Simulation summary

Task: estimate the r²SCAN with a full core hole result for an O atom (neighbours Ga at 1.83 Å (which has 4 O), Zn at 1.91 Å (4 O), Zn at 1.94 Å (3 O); 3.03 Å from the defect) at an O vacancy (charge 0; the missing O was bonded to 1 Ga and 2 Zn; nearest metals Ga at 1.5 Å, Zn at 1.6 Å, Zn at 1.8 Å, Zn at 2.9 Å and Zn at 3.8 Å) in Ga-Zn-O in the amorphous phase (Ga:Zn at. ratio 1:1) (remark: such values missed their lab check; a learned potential made the glass).
Answer: chemical shift of the O K absorption edge onset vs. the same atom with the defect absent -0.23 eV and O K-edge XAS spectral centroid relative to that of the same atom in the absence of the defect -0.08 eV

Task: estimate the r²SCAN with a full core hole result for an O atom (neighbours Zn at 1.92 Å (which has 4 O), Zn at 1.95 Å (3 O), Zn at 2.04 Å (4 O), Zn at 2.08 Å (4 O); 3.32 Å from the defect) at an O vacancy (charge 0; the missing O was bonded to 1 In and 3 Zn; nearest metals Zn at 1.7 Å, In at 1.8 Å, Zn at 2.1 Å, Zn at 2.2 Å and Zn at 3.2 Å) in In-Zn-O in the amorphous phase (In:Zn at. ratio 1:5) (remark: such values missed their lab check; a learned potential made the glass; includes a lasting rearrangement of the glass).
Answer: chemical shift of the O K absorption edge onset vs. the same atom with the defect absent -0.39 eV and O K-edge XAS spectral centroid relative to that of the same atom in the absence of the defect 0.17 eV

Task: estimate the r²SCAN with half a core hole result for an O atom (neighbours Zn at 1.99 Å (which has 4 O), In at 2.11 Å (6 O), In at 2.12 Å (5 O); 3.23 Å from the defect) at an O vacancy (charge 0; the missing O was bonded to 3 In and 1 Zn; nearest metals In at 2.0 Å, In at 2.2 Å, In at 2.5 Å, Zn at 3.3 Å and In at 3.5 Å) in amorphous In-Zn oxide (In:Zn = 5:1) (remark: such values missed their lab check; a learned potential made the glass; it may ionize in a larger cell).
Answer: chemical shift of the O K absorption edge onset vs. the same atom with the defect absent -0.29 eV and O K-edge XAS spectral centroid relative to that of the same atom in the absence of the defect 0.23 eV

Task: estimate the r²SCAN with half a core hole result for an O atom (neighbours Ga at 1.87 Å (which has 4 O), Ga at 1.88 Å (4 O), Ga at 1.97 Å (4 O); 1.99 Å from the defect) at an O vacancy (charge +2; the missing O was bonded to 1 In and 2 Ga; nearest metals Ga at 2.1 Å, Ga at 2.3 Å, In at 2.4 Å, Ga at 3.1 Å and Ga at 3.2 Å) in In-Ga-O in the amorphous phase (In:Ga at. ratio 1:5) (remark: such values missed their lab check; a learned potential made the glass; includes a lasting rearrangement of the glass).
Answer: chemical shift of the O K absorption edge onset vs. the same atom with the defect absent 0.35 eV and O K-edge XAS spectral centroid relative to that of the same atom in the absence of the defect -0.06 eV